{"compound": "orthorhombic AuCs4", "space_group": "Cmmm", "system": "(310) facet", "method": "r2SCAN+rVV10", "work function [eV]": 2.06}
{"compound": "telluronevskite (Bi3TeSe2)", "system": "(0001) facet", "method": "rev-vdW-DF2", "work function [eV]": 4.67}
{"compound": "monoclinic Zr3GaTe3", "space_group": "P21/m", "system": "(001) facet", "method": "GGA-PBEsol", "work function [eV]": 4.60}
{"compound": "monoclinic TaTiN", "space_group": "P2/m", "system": "(10-2) facet", "method": "r²SCAN", "work function [eV]": 4.19}